Calculated properties

* NbW4Mo (Amm2), point defect Ta_{Nb}, 1 in every 6 substituted: r2SCAN+SOC density of states within about 0.4 eV of the Fermi level 0.390 states/eV per atom
* CaNiSb2 (P4/nmm), (100) surface, 4.3 Å thick: r²SCAN (remark: doubtful) density of states within about 0.2 eV of the Fermi level 0.597 states/eV per atom
* MoCoNiSi3 (Pm): SCAN+rVV10 (remark: doubtful: it includes the strain energy of another functional's geometry) formation energy -0.28 eV/atom
* Ca2HfPbO6 (P21/c): r2SCAN+rVV10 electron effective mass 0.57 m_e
* Sc5AgSe8 (I-4m2), Lu substituting for Sc (4-fold site), 1 in 10: HSE06 calculated widest gap near the Fermi level 2.137 eV, calculated gap between filled and empty levels 2.137 eV
* CoNiCu4 (Cm), (010) surface, 3.7 Å film: r²SCAN (remark: doubtful) spin polarisation near the Fermi level -35.19 %
* K4CuAgSb2 (C2/m): SevenNet-l3i5 (machine-learned potential) shear modulus (Hill average) 7.05 GPa, Young's modulus (Hill average) 18.37 GPa, highest zone-centre vibration of the computed cell 237.7 cm⁻¹, energy of mixing from K2AgSb and K2CuSb in the Cmcm structure 2.996 meV/atom, Poisson's ratio (Hill average) 0.303, longitudinal speed of sound in a polycrystal 2.680 km/s
* Y8Ru (P-62m), neutral Y vacancy (13-fold site), 27-atom cell: HSE06 density of states within about 0.4 eV of the Fermi level 1.052 states/eV per atom
* ordered K0.5Na0.5TlO (Cm), (010) surface, 3.5 Å thick: SevenNet-l3i5 (machine-learned potential) surface energy 0.24 J/m2
* MgPdF4 (Cmmm): SevenNet-l3i5 (machine-learned potential) (remark: doubtful: it relaxed to a cell whose proportions differ from the given one's by over 8%) volume 13.1 Å³/atom
* HfNb2Se6, point defect Ta_{Nb} in a sheet, 1 in every 6 substituted: r²SCAN (remark: doubtful: the cells may differ in a second way, such as a distortion that only some of them made, so their differences needn't come from the stated change) substitution energy -0.34 eV
* monoclinic wolframite scandium niobate, (010) surface, 17.0 Å thick: r²SCAN ionization potential 7.32 eV
* ordered Rb1.5K0.5AgSb (Pm), point defect Ba_{K}, 1 in every 4 substituted: HSE06 calculated widest gap near the Fermi level 1.601 eV, calculated gap between filled and empty levels 0.000 eV
* SbGaSe2Te, Br substituting for Se (2-fold site) in a sheet, 1 in 8: r²SCAN substitution energy 0.19 eV
* Hf2C (R-3m), (11-20) surface, 8.1 Å thick: mBEEF (remark: doubtful: it includes the strain energy of another functional's geometry) surface energy 2.72 J/m2
* MgInAl (I4mm), neutral Al-on-Mg antisite, 27-atom cell, from the pure elements: SevenNet-l3i5 (machine-learned potential) formation energy 0.10 eV
* alpha-cesium tetraiodocadmate (P21/m), neutral point defect V_{I} (5-fold site), 28-atom simulation cell: LDA (remark: doubtful: the moment doesn't fit the electron count, so bands are partly filled on this k-mesh) net spin moment of the cell 0.750 μB, largest spin moment on one atom 0.380 μB
* FeCoAl2 (Fm-3m): LDA density of states within about 0.2 eV of the Fermi level 0.914 states/eV per atom, mean Fermi velocity 2.882 10⁵ m/s
* L12 Pt3Sn (Pm-3m), point defect Ag_{Sn}, 1 in every 8 substituted: PBEsol density of states within about 0.4 eV of the Fermi level 0.483 states/eV per atom
* Ca2Pd6As3 (P-62m), (10-10) surface, 18.9 Å film: PBEsol density of states within about 0.2 eV of the Fermi level 0.357 states/eV per atom
* ordered In0.75Ga0.25As0.5Sb0.5 (Amm2), point defect Al_{In} (site 2 of 2), 1 in every 12 substituted: HSE06 calculated gap between filled and empty levels 0.048 eV
* Hf2Nb2Ti3C7 (R-3m), point defect B_{C} (next to 3 Hf and 3 Nb), 4.76% B doping: PBEsol density of states within about 0.4 eV of the Fermi level 0.228 states/eV per atom
* TiTaMoIr (F-43m): PBEsol elastic constant C44 102.3 GPa, Poisson's ratio (Hill average) 0.292, longitudinal speed of sound in a polycrystal 5.470 km/s, transverse speed of sound in a polycrystal 2.966 km/s, elastic Debye temperature 396.1 K
* PbGeI4 (C2/m), sheet, 1 layer: rVV10 calculated smallest direct gap 2.577 eV